DFT results

Ca on Al's site in alpha-Al2O3 (R-3c) (net spin 2 μB at charge +1 and 1 μB at charge 0) was studied in HISS (remark: this method missed its lab check), where its (0/1+) CTL above the VBM equals 1.05 eV and its donor ionization energy (0/1+) equals 8.39 eV.